First-principles data

| Formula | Space group | System | Theory | d(Al–N) of the most stretched bond at tensile strain ε = 12.5% [Å] | d(Al–N) of the most stretched bond at tensile strain ε = 15% [Å] | d(Al–N) of the most stretched bond at tensile strain ε = 17.5% [Å] | d(Al–N) of the most stretched bond at tensile strain ε = 20% [Å] | d(Al–N) of the most stretched bond at tensile strain ε = 20.6% [Å] | d(Al–N) of the most stretched bond at tensile strain ε = 21.2% [Å] |
|---|---|---|---|---|---|---|---|---|---|
| AlN | P63mc | wurtzite structure, in tension along [10-11], other stresses relaxed | DFT-r2SCAN | 2.031 | 2.074 | 2.130 | 2.225 | 2.260 | 2.312 |